r²SCAN predicts that CuIr₂Ti in No. 123 has a near-Fermi-level density of states (DOS, window half-width ≈ 0.4 eV) of 0.712 states/eV per atom.

HSE predicts that As substituting for N (site 2 of 2) in Nb2CN in P-6m2 (1 in 12) has a near-Fermi-level density of states (DOS, window half-width ≈ 0.4 eV) of 0.400 states/eV per atom.